Calculated properties

r2SCAN meta-GGA predicts that a (111)-oriented surface of delta-TiH$_2$ (23.0 Å thick) (remark: doubtful: it includes the strain energy of another functional's geometry) has a surface energy of 1.35 J/m2.

DFT-LDA gives ilmenite MgTiO$_3$ a calculated band gap of 3.57 eV. Experimentally, it has a band gap of 3.7 eV (geikielite).

DFT (PBEsol) gives a (010)-oriented surface of ordered PbS$_{0.2}$Se$_{0.4}$Te$_{0.4}$ [R3m] (4.4 Å thick) a mean distance to the nearest neighbour of 2.820 Å, a distance between the film's outermost nuclei of 2.425 Å and a shortest distance between two atoms of 2.697 Å.

DFT (PBE) predicts that K$_5$Ca$_2$P$_3$ [I4/mmm] has a formation energy of -0.52 eV/atom.